According to r2SCAN, zircon-type NbBO4 (temperature: 300, grain: 20) has a LTC in the direction of easiest heat flow at 300 K from the phonon Boltzmann equation at the r2SCAN level of 46.24 W/mK, a mean κ_lat at 300 K with no phonon–isotope scattering (r2SCAN phonon BTE) of 38.65 W/mK, a relative weight of four-phonon processes in the scattering of heat-conducting phonons at 300 K (r2SCAN Boltzmann transport) of 2.3 %, a thermal-conductivity-weighted median phonon mean free path at 300 K from r2SCAN BTE calculations of 109.2 nm, a BTE-calculated LTC along the a axis at 300 K using r2SCAN of 34.59 W/mK and a κL along b at 300 K (r2SCAN, phonon BTE) of 34.59 W/mK.